DFT results

DFT-r2SCAN predicts that NiPtGe4 in P2/m, No. 10 (1 + 1 superlattice) has an average distance d_avg from Pt to the 6 nearest atoms of 2.545 Å and an average distance d_avg from Ni to the 6 nearest atoms of 2.392 Å.